Ga<sub>2</sub>AlN<sub>3</sub> (space group No. 119) | DFT (PBEsol) (remark: without LO-TO splitting) | highest zone-center phonon frequency: 733 cm-1
ordered In<sub>0.75</sub>Al<sub>0.25</sub>As<sub>0.5</sub>P<sub>0.5</sub> (space group No. 156) | r2SCAN meta-GGA (remark: without LO-TO splitting) | highest zone-center phonon frequency: 364 cm-1
Ta3NbN2 (space group P3m1) | DFT (PBEsol) | bulk modulus: 276 GPa
barium silicide (space group No. 194) | DFT (PBEsol) | formation energy: -0.44 eV/atom; vs observed: BaSi2 (Pnma): formation enthalpy = -36.6 kcal/mol, or -0.529 eV/atom (298 K)